CaCdOSe in P63mc / r2SCAN meta-GGA / lowest Γ-point phonon frequency excluding acoustic modes (imaginary reported as negative) 45.06 cm⁻¹ / average high-frequency dielectric constant 5.091 / long-wavelength refractive index n∞ averaged over polarisation directions 2.256
In2Sb2S3Te3 in R-3m / TM (remark: doubtful: it includes the strain energy of another functional's geometry) / ΔEf -0.36 eV/atom
LuRu3B2 in P6/mmm, hexagonal / HSE06 hybrid DFT / DOS within ~0.2 eV of EF 0.518 states/eV per atom
Ba2TlNbO6 in Fm-3m / HSE06 hybrid DFT (remark: without LO-TO splitting) / maximum zone-center phonon frequency (no LO-TO splitting) 809 cm⁻¹